Calculated properties

crystal	space group	theory	formation energy from the elements [eV/atom]
AuB	P-3m1	SevenNet-l3i5 (machine-learned potential)	0.36
Pt₄Si₃Ge	R3m	LDA	-0.53